Computed values

Ti3Ni2Al in Fd-3m; r²SCAN; net spin moment: 0.26 Bohr magnetons per atom
SiP2ON4 in #4, spin-restricted; r2SCAN+rVV10; atomic volume: 11.3 A^3/atom